DFT results

β-Si3N4(0001) with 6.0 NH2/nm² and 6.0 NH/nm², band of the antisymmetric N-H stretch of weakly hydrogen-bonded NH2 bonded to Si (2 modes per cell) at the reacting site before the step N-H* + SiMe2(NMe2)2 → N-SiMe(NMe2)2* + CH4, simulation cell of 1.5 nm² by DFT (PBEsol) (remark: not checked against measurements; rough, from few k-points) -> infrared intensity (per cell, summed over both in-plane directions) 72 km/mol
otherwise adsorbate-free Si(001)(2×1), band of the bend of SiH bonded to Ge and two Si (2 modes per cell) at the reacting site before the step H* + H* → H2(g) (at the two atoms of one dimer (Si-H and Ge-H)), simulation cell of 2.4 nm² by rev-vdW-DF2 (remark: not checked against measurements) -> infrared intensity (per cell, field normal to the surface) 0.1 km/mol
NH2/H-terminated AlN(10-10) (one NH2 on each surface Al, one H on each surface N), band of the bend of NH bonded to Al and Hf (mixed with the rock of NH2 bonded to Al; the lower in wavenumber of 2 such; one mode per cell) at the reacting site after the step N-H* + Hf(NEtMe)4 → N-Hf(NEtMe)3* + HNEtMe, simulation cell of 0.9 nm² by rev-vdW-DF2 (remark: not checked against measurements; the product may have lower forms) -> infrared intensity (per cell, field normal to the surface) 3.1 km/mol
(101) surface of α-cristobalite SiO2 with 4.9 Q³ silanols/nm², band of the skeletal bend at CH bonded to two C and Hf (mixed with the skeletal bend at Hf bonded to five C, two N and O; bend of CH bonded to two C and Hf; the higher in wavenumber of 2 such; 2 modes per cell) at the reacting site before the step O-Hf(C5H5)(NMe2)2* → O-HfH(C5H5)(NMe2)* + MeN=CH2 (earlier: HfCp(NMe2)3 binds at O-H and loses NMe2 as HNMe2), simulation cell of 1.6 nm² by DFT (PBEsol) (remark: not checked against measurements) -> infrared intensity (per cell, field normal to the surface) 0.8 km/mol
Si0.25Ge0.75(001)-(2×1) with all other surface sites capped by H, band of the Si-Ge stretch of GeH3 bonded to Si (mixed with the motion of the slab's own bonds; 2 modes per cell) at the reacting site after the step Ge2H6(g) → GeH3* + GeH3* (at the two atoms of one dimer (bare Si and bare Si)), simulation cell of 2.5 nm² by rev-vdW-DF2 (remark: not checked against measurements; the product may have lower forms) -> infrared intensity (per cell, field normal to the surface) 0.0 km/mol
clean Si0.75Ge0.25(001)-2×1, band of the Si-H stretch of SiH bonded to Ge and two Si (one mode per cell) at the reacting site after the step SiH4(g) → SiH3* + H* (at the two atoms of one dimer (bare Si and bare Si)), 2.4 nm² cell by r2SCAN+rVV10 (remark: not checked against measurements; this method's intensities are noisy on Si and Ge, and weak ones by twofold or more; the product may have lower forms) -> infrared intensity (per cell, field normal to the surface) 11 km/mol
2×1-reconstructed (100) face of germanium with each row consisting of identically oriented OH–Ge–Ge–H dimers, band of the antisymmetric C-H stretch of CH3 bonded to C (6 modes per cell) at the reacting site after the step O-H* + Hf(NEtMe)4 → O-Hf(NEtMe)3* + HNEtMe, simulation cell of 1.3 nm² by rev-vdW-DF2 (remark: not checked against measurements; the product may have lower forms) -> infrared intensity (per cell, field normal to the surface) 38 km/mol
hydroxylated α-Al2O3(0001), with 15.3 bridging OH per nm², band of the Si-O stretch of O bonded to two Al and Si (mixed with the skeletal bend at Si bonded to two C, N and O; one mode per cell) at the reacting site after the step O-H* + SiMe2(NMe2)2 → O-SiMe2(NMe2)* + HNMe2, 1.4 nm² cell by DFT (PBEsol) (remark: not checked against measurements; the product may have lower forms; rough, from few k-points) -> infrared intensity (per cell, summed over both in-plane directions) 27 km/mol
otherwise H-covered Si0.5Ge0.5(001)-2×1, band of the Si-Si stretch of SiH3 bonded to Si (mixed with the motion of the slab's own bonds; 2 modes per cell) at the reacting site after the step Si2H6(g) → SiH3* + SiH3* (at the two atoms of one dimer (bare Si and bare Si)), 2.5 nm² cell by DFT (PBEsol) (remark: not checked against measurements; the product may have lower forms) -> infrared intensity (per cell, field normal to the surface) 0.1 km/mol